Computed values

Ni adatom on Al(110) by r²SCAN+rVV10 (remark: the adatom is metastable, as it's lower once it enters or rearranges the surface) → energy change on exchange with a surface atom -0.339 eV